Computed values

YHf5N6 [C2/m, no. 12], neutral N vacancy (V_N) (site 2 of 2), supercell size: 36 atoms
functional: r2SCAN
mean outward shift of the defect site's first shell of neighbours: 0.033 Å
largest shift of a host atom: 0.070 Å

EuPtSi [P213], neutral Pt-on-Eu antisite, 24-atom cell
functional: PBEsol
mean outward shift of the defect site's first shell of neighbours: -0.015 Å
largest shift of a host atom: 0.154 Å